First-principles data

gaseous SiH3(iPr-amd) (name: (N,N'-diisopropylacetamidinato)silane) was studied in r²SCAN-D4//ωB97X-D3(BJ) (remark: not checked against measurements), where its vertical ionization potential equals 7.67 eV and its AIE (cation rearranges) equals 6.90 eV.

gaseous Rh(acac) (name: (acetylacetonato)rhodium) was studied in B2GP-PLYP-D3(BJ)//ωB97X-D3(BJ) (remark: not checked against measurements; a ground state's spin is unsure), where its vertical ionization potential equals 7.02 eV, its adiabatic ionization energy (AIE) equals 6.88 eV, its EA (vertical) equals 0.77 eV, its adiabatic electron affinity (AEA) equals 0.52 eV and its anion VDE equals 0.54 eV.

gaseous Mg(O2CH) (name: (formato)magnesium) was studied in ωB97M-V//ωB97X-D3(BJ) (remark: not checked against measurements), where its vertical ionization potential equals 6.99 eV, its adiabatic ionization energy (AIE) equals 6.86 eV, its EA (vertical) equals 0.91 eV, its adiabatic electron affinity (AEA) equals 1.10 eV and its anion VDE equals 1.26 eV.

Within ωB97M-V//ωB97X-D3(BJ), gaseous SbO2 (name: antimony dioxide) (remark: not checked against measurements) is found to have a vertical ionization potential of 10.31 eV, an EA (vertical) of 3.20 eV, an adiabatic electron affinity (AEA) of 3.47 eV and an anion VDE of 3.58 eV.

gaseous SnMe (name: methyltin) was studied in r²SCAN-D4//ωB97X-D3(BJ) (remark: not checked against measurements), where its vertical ionization potential equals 6.89 eV, its adiabatic ionization energy (AIE) equals 6.87 eV, its EA (vertical) equals 0.99 eV, its adiabatic electron affinity (AEA) equals 1.04 eV and its anion VDE equals 1.06 eV.

gaseous Ti(OEt)2 (name: diethoxotitanium) was studied in r²SCAN-D4//ωB97X-D3(BJ) (remark: not checked against measurements), where its vertical ionization potential equals 6.45 eV, its adiabatic ionization energy (AIE) equals 6.16 eV, its EA (vertical) equals 0.28 eV, its adiabatic electron affinity (AEA) equals 0.35 eV and its anion VDE equals 0.36 eV.

Within r²SCAN-D4//ωB97X-D3(BJ), gaseous ZrCl3(OEt) (name: trichloro(ethoxo)zirconium) (remark: not checked against measurements) is found to have a vertical ionization potential of 10.32 eV, an adiabatic ionization energy (AIE) of 9.96 eV, an EA (vertical) of 0.25 eV, an adiabatic electron affinity (AEA) of 0.94 eV and an anion VDE of 1.79 eV.

gaseous SbEt2 (name: diethylantimony) was studied in CCSD(T)//ωB97X-D3(BJ) (remark: not checked against measurements), where its vertical ionization potential equals 7.39 eV, its adiabatic ionization energy (AIE) equals 7.29 eV, its EA (vertical) equals 0.93 eV, its adiabatic electron affinity (AEA) equals 1.04 eV and its anion VDE equals 1.02 eV.

gaseous Te(SMe)2 (name: bis(methanethiolato)tellurium) was studied in CCSD(T)//ωB97X-D3(BJ) (remark: not checked against measurements), where its vertical ionization potential equals 8.27 eV, its adiabatic ionization energy (AIE) equals 7.91 eV, its adiabatic electron affinity (AEA) equals 1.07 eV and its anion VDE equals 2.14 eV.

gaseous Ru(C2H4) (name: (ethylene)ruthenium) was studied in PBE0-D3(BJ)//ωB97X-D3(BJ) (remark: not checked against measurements), where its vertical ionization potential equals 6.90 eV, its adiabatic ionization energy (AIE) equals 6.79 eV, its EA (vertical) equals 0.42 eV, its adiabatic electron affinity (AEA) equals 0.44 eV and its anion VDE equals 0.42 eV.

Within PBE0-D3(BJ)//ωB97X-D3(BJ), gaseous HfF4(NH3) (name: amminetetrafluorohafnium) (remark: not checked against measurements) is found to have a vertical ionization potential of 12.55 eV and an adiabatic ionisation energy (cation relaxes to weakly associated fragments) of 10.36 eV.

Within B2GP-PLYP-D3(BJ)//ωB97X-D3(BJ), gaseous OsO2F2 (name: difluorodioxoosmium) (remark: not checked against measurements) is found to have a vertical ionization potential of 10.66 eV, an adiabatic ionization energy (AIE) of 10.29 eV, an EA (vertical) of 1.85 eV, an adiabatic electron affinity (AEA) of 2.90 eV and an anion VDE of 3.58 eV.

Within r²SCAN-D4//ωB97X-D3(BJ), gaseous GaMe2(OEt) (name: ethoxodimethylgallium) (remark: not checked against measurements) is found to have a vertical ionization potential of 9.07 eV and an adiabatic ionization energy (AIE) of 8.42 eV.

Within B2GP-PLYP-D3(BJ)//ωB97X-D3(BJ), gaseous InCl2(AsH3) (name: (arsine)dichloroindium) (remark: not checked against measurements) is found to have a vertical ionization potential of 8.12 eV, an adiabatic ionization energy (AIE) of 7.00 eV, an EA (vertical) of 2.22 eV, an adiabatic electron affinity (AEA) of 3.15 eV and an anion VDE of 3.78 eV.

gaseous SbH2(iPr) (name: dihydrido(isopropyl)antimony) was studied in ωB97M-V//ωB97X-D3(BJ) (remark: not checked against measurements), where its vertical ionization potential equals 8.81 eV and its adiabatic ionization energy (AIE) equals 8.34 eV.

Within ωB97M-V//ωB97X-D3(BJ), gaseous c-C3H6 (name: cyclopropane) is found to have a vertical ionization potential of 10.86 eV and an adiabatic ionization energy (AIE) of 9.70 eV.